DFT results

PBE0-D3(BJ)//ωB97X-D3(BJ) gives vapor-phase GeH2(GeH3) splitting into neutral GeH2 and GeH3 fragments (remark: not checked against measurements) a bond dissociation energy at 0 K of 2.02 eV. r2SCAN-D4//ωB97X-D3(BJ) predicts that the gas-phase dissociation Mo(C4H6)(CO)2 → Mo(CO)2 + 1,3-C4H6 (ligand: butadiene) (remark: not checked against measurements; a ground state's spin is unsure) has a bond dissociation energy at 0 K of 3.00 eV. CCSD(T)//ωB97X-D3(BJ) predicts that vapor-phase SiH2(OSiH3) splitting into neutral SiH2 and SiH3O fragments (remark: not checked against measurements) has a bond dissociation energy at 0 K of 4.50 eV. CCSD(T)//ωB97X-D3(BJ) gives the gas-phase dissociation PClBr2 → PBr2 + Cl (remark: not checked against measurements) a bond dissociation energy at 0 K of 3.15 eV.